First-principles data

[r²SCAN] Hf₂TaNbSi₂ (Pma2), 2 + 2 superlattice: mean distance from Nb to its 15 nearest neighbours = 3.089 Å